First-principles data

- amorphous In2O3 with one added Mo atom, charge +6, mean over cells: DFT (r2SCAN) (remark: not checked against measurements; a learned potential made the glass; a saddle is unconfirmed; a lower path may be missing) activation barrier for moving 10 Å from the ground-state site 5.44 eV